Calculated properties

When Sc4AlGaN2 (P-6m2) is calculated with PET-OMat-S (machine-learned potential), the elastic constant C44 is 64.70 GPa, the Poisson's ratio (Hill average) is 0.227, the longitudinal speed of sound in a polycrystal is 6.840 km/s, the transverse speed of sound in a polycrystal is 4.065 km/s and the elastic Debye temperature is 530.5 K.

We ran PET-OMAD-S+D3(BJ) (machine-learned potential) on Cd2HgZn2Se5 (R3m) and found that its elastic constant C44 is 15.22 GPa, its Poisson's ratio (Hill average) is 0.364, its longitudinal speed of sound in a polycrystal is 3.622 km/s, its transverse speed of sound in a polycrystal is 1.674 km/s and its elastic Debye temperature is 191.9 K.

When BeZnSnPbP4 (I-4) is calculated with PET-OMat-S (machine-learned potential), the elastic constant C44 is 51.91 GPa, the Poisson's ratio (Hill average) is 0.246, the longitudinal speed of sound in a polycrystal is 4.901 km/s, the transverse speed of sound in a polycrystal is 2.844 km/s and the elastic Debye temperature is 334.3 K.

We ran DFT (LDA) on MgZn3Se4 (P-43m) and found that its elastic constant C44 is 31.07 GPa, its Poisson's ratio (Hill average) is 0.343, its longitudinal speed of sound in a polycrystal is 4.435 km/s, its transverse speed of sound in a polycrystal is 2.171 km/s and its elastic Debye temperature is 254.8 K.

When K2CaCdBi2 (P-4m2) is calculated with PET-OMat-S (machine-learned potential), the elastic constant C44 is 8.05 GPa, the Poisson's ratio (Hill average) is 0.255, the longitudinal speed of sound in a polycrystal is 2.543 km/s, the transverse speed of sound in a polycrystal is 1.459 km/s and the elastic Debye temperature is 144.1 K.

We ran PET-OMAD-S (machine-learned potential) on Ga5AlAs2Sb4 (P3m1) and found that its elastic constant C44 is 25.53 GPa, its Poisson's ratio (Hill average) is 0.268, its Vickers hardness (empirical estimate) is 4.317 GPa, its longitudinal speed of sound in a polycrystal is 4.144 km/s, its transverse speed of sound in a polycrystal is 2.333 km/s and its elastic Debye temperature is 258.6 K.

When BaCaAs2 (P-6m2) is calculated with PET-OMAD-S (machine-learned potential), the elastic constant C44 is 26.49 GPa, the Poisson's ratio (Hill average) is 0.263, the longitudinal speed of sound in a polycrystal is 3.954 km/s, the transverse speed of sound in a polycrystal is 2.243 km/s and the elastic Debye temperature is 238.0 K.

We ran SevenNet-l3i5 (machine-learned potential) on Mg2Ni (I4/mcm) and found that its elastic constant C44 is 25.44 GPa, its Poisson's ratio (Hill average) is 0.343, its longitudinal speed of sound in a polycrystal is 5.519 km/s, its transverse speed of sound in a polycrystal is 2.699 km/s and its elastic Debye temperature is 349.7 K. In experiments on Mg2Ni (P6222), the Debye temperature is 420 K (Ni-site Debye temperature only, from gamma-ray scattering, nuclear resonant photon scattering).

When CaAu2In (P4/mmm) is calculated with PET-OMAD-S (machine-learned potential), the elastic constant C44 is 26.02 GPa, the Poisson's ratio (Hill average) is 0.361, the longitudinal speed of sound in a polycrystal is 3.006 km/s, the transverse speed of sound in a polycrystal is 1.401 km/s and the elastic Debye temperature is 170.7 K.

When EuLa2Ga3 (P4/mmm) is calculated with PET-OMat-S (machine-learned potential), the elastic constant C44 is 36.93 GPa, the Poisson's ratio (Hill average) is 0.287, the longitudinal speed of sound in a polycrystal is 3.373 km/s, the transverse speed of sound in a polycrystal is 1.844 km/s and the elastic Debye temperature is 204.8 K.

When ScLa2Y (P4/mmm) is calculated with DFT-HSE06 (remark: doubtful: the cell is unstable against strain in DFT), the elastic constant C44 is 41.44 GPa, the Poisson's ratio (Hill average) is 0.224, the longitudinal speed of sound in a polycrystal is 3.692 km/s, the transverse speed of sound in a polycrystal is 2.203 km/s and the elastic Debye temperature is 223.8 K.

When AgNbMoAl (P4mm) is calculated with MACE-MPA-0 (machine-learned potential), the elastic constant C44 is 50.24 GPa, the Poisson's ratio (Hill average) is 0.318, the longitudinal speed of sound in a polycrystal is 4.590 km/s, the transverse speed of sound in a polycrystal is 2.370 km/s and the elastic Debye temperature is 306.9 K.

We ran MACE-MPA-0 (machine-learned potential) on Ba2AuO2Cl (R-3m) and found that its elastic constant C44 is 10.43 GPa, its Poisson's ratio (Hill average) is 0.351, its longitudinal speed of sound in a polycrystal is 3.184 km/s, its transverse speed of sound in a polycrystal is 1.527 km/s and its elastic Debye temperature is 169.8 K.

We ran DFT-PBEsol on CsAlSi (P-6m2) and found that its elastic constant C44 is 11.98 GPa, its Poisson's ratio (Hill average) is 0.231, its longitudinal speed of sound in a polycrystal is 4.299 km/s, its transverse speed of sound in a polycrystal is 2.542 km/s and its elastic Debye temperature is 264.9 K.

We ran PET-OMat-S+D3(BJ) (machine-learned potential) on MgAg2SiS4 (I-42m) and found that its elastic constant C44 is 20.26 GPa, its Poisson's ratio (Hill average) is 0.384, its longitudinal speed of sound in a polycrystal is 4.728 km/s, its transverse speed of sound in a polycrystal is 2.053 km/s and its elastic Debye temperature is 249.6 K.

When MgTiIrIn (F-43m) is calculated with DFT-r2SCAN, the elastic constant C44 is 79.94 GPa and the Poisson's ratio (Hill average) is 0.362.

When AgAuZnGeTe4 (I-4) is calculated with DFT-PBEsol, the elastic constant C44 is 25.20 GPa, the Poisson's ratio (Hill average) is 0.341, the longitudinal speed of sound in a polycrystal is 3.374 km/s, the transverse speed of sound in a polycrystal is 1.658 km/s and the elastic Debye temperature is 179.4 K.

When TiIr3O8 (R-3) is calculated with PET-MAD-S 1.6 (machine-learned potential), the elastic constant C44 is 150.0 GPa, the Poisson's ratio (Hill average) is 0.263, the longitudinal speed of sound in a polycrystal is 6.661 km/s, the transverse speed of sound in a polycrystal is 3.775 km/s and the elastic Debye temperature is 586.1 K.

We ran MACE-MPA-0 (machine-learned potential) on NaIBr2 (P63/mmc) and found that its elastic constant C44 is 3.02 GPa and its Poisson's ratio (Hill average) is 0.326.

We ran MACE-MPA-0 (machine-learned potential) on Mg6RhIn2 (P-62m) and found that its elastic constant C44 is 17.61 GPa, its Poisson's ratio (Hill average) is 0.294, its longitudinal speed of sound in a polycrystal is 4.130 km/s, its transverse speed of sound in a polycrystal is 2.231 km/s and its elastic Debye temperature is 267.9 K.

We ran SevenNet-0+D3(BJ) (machine-learned potential) on TiAs2O6H2 (P-3) and found that its elastic constant C44 is 17.94 GPa and its Poisson's ratio (Hill average) is 0.083.

When LuRhH6 (R-3m) is calculated with SevenNet-0 (machine-learned potential), the elastic constant C44 is 17.68 GPa, the Poisson's ratio (Hill average) is 0.373, the longitudinal speed of sound in a polycrystal is 4.223 km/s, the transverse speed of sound in a polycrystal is 1.901 km/s and the elastic Debye temperature is 311.8 K.

When Hg2Zn3Se2Te3 (R3m) is calculated with DFT-PBEsol, the elastic constant C44 is 16.27 GPa, the Poisson's ratio (Hill average) is 0.335, the longitudinal speed of sound in a polycrystal is 3.335 km/s, the transverse speed of sound in a polycrystal is 1.663 km/s and the elastic Debye temperature is 182.6 K.

When Ba3PCl3 (Pm-3m) is calculated with DFT-PBEsol, the elastic constant C44 is 11.14 GPa, the Poisson's ratio (Hill average) is 0.267, the longitudinal speed of sound in a polycrystal is 3.938 km/s, the transverse speed of sound in a polycrystal is 2.220 km/s and the elastic Debye temperature is 222.7 K.

When Be2Zn3S3Se2 (R3m) is calculated with PET-OMat-S (machine-learned potential), the elastic constant C44 is 33.70 GPa, the Poisson's ratio (Hill average) is 0.270, the longitudinal speed of sound in a polycrystal is 5.455 km/s, the transverse speed of sound in a polycrystal is 3.064 km/s and the elastic Debye temperature is 379.6 K.

We ran HISS on Sr3BiBr3 (Pm-3m) and found that its elastic constant C44 is 12.03 GPa, its Poisson's ratio (Hill average) is 0.236, its longitudinal speed of sound in a polycrystal is 3.383 km/s, its transverse speed of sound in a polycrystal is 1.988 km/s and its elastic Debye temperature is 193.9 K.

We ran PET-OMAD-S (machine-learned potential) on BaPdGeSi2 (I4mm) and found that its elastic constant C44 is 53.02 GPa, its Poisson's ratio (Hill average) is 0.272, its longitudinal speed of sound in a polycrystal is 4.689 km/s, its transverse speed of sound in a polycrystal is 2.625 km/s and its elastic Debye temperature is 320.6 K.

We ran PET-OMat-S (machine-learned potential) on SrPdAu4 (P-6m2) and found that its elastic constant C44 is 29.63 GPa, its Poisson's ratio (Hill average) is 0.349, its longitudinal speed of sound in a polycrystal is 3.269 km/s, its transverse speed of sound in a polycrystal is 1.574 km/s and its elastic Debye temperature is 190.3 K.

When InGa3P3Sb (P3m1) is calculated with DFT-PBEsol, the elastic constant C44 is 30.90 GPa, the Poisson's ratio (Hill average) is 0.271, the Vickers hardness (empirical estimate) is 5.500 GPa, the longitudinal speed of sound in a polycrystal is 4.931 km/s, the transverse speed of sound in a polycrystal is 2.762 km/s and the elastic Debye temperature is 319.9 K.

We ran DFT-HSE06 on InGa2BAs4 (R3m) and found that its elastic constant C44 is 40.99 GPa, its Poisson's ratio (Hill average) is 0.255, its Vickers hardness (empirical estimate) is 6.599 GPa, its longitudinal speed of sound in a polycrystal is 4.983 km/s, its transverse speed of sound in a polycrystal is 2.857 km/s and its elastic Debye temperature is 337.8 K.

When Ta4WRu3 (I4/mmm) is calculated with SevenNet-l3i5 (machine-learned potential), the elastic constant C44 is 54.24 GPa, the Poisson's ratio (Hill average) is 0.430, the longitudinal speed of sound in a polycrystal is 4.256 km/s, the transverse speed of sound in a polycrystal is 1.493 km/s and the elastic Debye temperature is 199.3 K.

We ran PET-OMat-S (machine-learned potential) on GeTi2SiSb2 (P-4m2) and found that its elastic constant C44 is 89.69 GPa, its Poisson's ratio (Hill average) is 0.203, its longitudinal speed of sound in a polycrystal is 5.642 km/s, its transverse speed of sound in a polycrystal is 3.445 km/s and its elastic Debye temperature is 427.3 K.